Computed values

[r²SCAN ΔSCF on r²SCAN+rVV10 geometries] clean (110) surface of NiAl, surface Ni atom (bonded to H, 6 Al and 4 Ni, and to B of the adsorbate; 0.1 Å below the adsorbate-free surface's top heavy atom) beside reacted B2H6 (split into B2H5 (on Al and Ni) and H (on Ni)), surface concentration Γ = 1.08 nm⁻² (remark: its lab check passed, but had no case like this; other products may be lower): core-level Ni 2p3/2 binding energy (from the Fermi level, calibrated to one measured line) = 852.91 eV, core-level Ni 2p3/2 binding-energy shift (relative to the substrate's own line) = 0.04 eV, initial-state part of the Ni 2p3/2 shift (relative to the substrate's own line) = 0.02 eV, final-state (screening) part of the Ni 2p3/2 shift (relative to the substrate's own line) = 0.02 eV
[RPBE ΔSCF on r²SCAN+rVV10 geometries] bare Pnma-NiSi(010) (shortest cell edge along b), surface Ni atom (bonded to 4 Si, and to Se of the adsorbate; 0.2 Å above the adsorbate-free surface's top heavy atom) beside intact adsorbed H2Se, surface concentration Γ = 0.89 nm⁻² (remark: its lab check passed, but had no case like this; the thin slab distorts; the surface is metastable, as it has a lower form; its calibration, in a metal, may not carry over; at best metastable, as a reacted form is lower): core-level Ni 2p3/2 binding energy (from the Fermi level, calibrated to one measured line) = 853.01 eV